We ran r2SCAN+U on CdMnO₃ (R-3) and found that its effective density of valence states at 300 K is 4e+20 per cm³, its distance to the next valence band of its spin is 0.20 eV and its distance to the valence top of the other spin is 0.55 eV.

We ran r2SCAN+U on Mg2InWO6 (P1) and found that its effective density of valence states at 300 K is 1e+21 per cm³, its distance to the next valence band of its spin is 2.19 eV and its distance to the valence top of the other spin is 2.18 eV.

We ran r2SCAN+U on Cr₃W(PO₄)₆ (P1) and found that its effective density of valence states at 300 K is 5.1e+20 per cm³, its distance to the next valence band of its spin is 0.01 eV and its distance to the valence top of the other spin is 0.48 eV.

When C₁₃H₉CoNO₅ (C2/c) is calculated with r2SCAN+rVV10, the effective density of valence states at 300 K is 3.4e+20 per cm³, the distance to the next valence band of its spin is 0.28 eV and the distance to the valence top of the other spin is 0.60 eV.

When PbCdMnF6 (P-31c) is calculated with r2SCAN+U, the effective density of valence states at 300 K is 9.2e+19 per cm³, the distance to the next valence band of its spin is 0.10 eV and the distance to the valence top of the other spin is 1.61 eV.

We ran r²SCAN on Eu3GaO6 (Cmc21) and found that its effective density of valence states at 300 K is 1.3e+20 per cm³, its distance to the next valence band of its spin is 0.01 eV and its distance to the valence top of the other spin is 1.01 eV.

We ran r2SCAN+U on Mn3O5(OH) (Cm) and found that its effective density of valence states at 300 K is 1.1e+20 per cm³, its distance to the next valence band of its spin is 0.33 eV and its distance to the valence top of the other spin is 0.71 eV.

When GdBe2B4O8(BO3) (Pna21) is calculated with r²SCAN, the effective density of valence states at 300 K is 8.5e+20 per cm³, the distance to the next valence band of its spin is 0.00 eV and the distance to the valence top of the other spin is 0.00 eV.

When HgPu(PO₄)₂ (C2/m) is calculated with r²SCAN, the effective density of valence states at 300 K is 1.4e+20 per cm³, the distance to the next valence band of its spin is 0.18 eV and the distance to the valence top of the other spin is 0.83 eV.

We ran r2SCAN+U on BaCoO₃ (C2) and found that its effective density of valence states at 300 K is 1.1e+20 per cm³, its distance to the next valence band of its spin is 0.05 eV and its distance to the valence top of the other spin is 0.11 eV.

When FeAuF₆ (R-3) is calculated with r2SCAN+U, the effective density of valence states at 300 K is 1.9e+20 per cm³, the distance to the next valence band of its spin is 0.08 eV and the distance to the valence top of the other spin is 0.88 eV.

When Rb2CaUS4 (P2/m) is calculated with r2SCAN+rVV10, the effective density of valence states at 300 K is 1.2e+20 per cm³, the distance to the next valence band of its spin is 0.39 eV and the distance to the valence top of the other spin is 1.60 eV.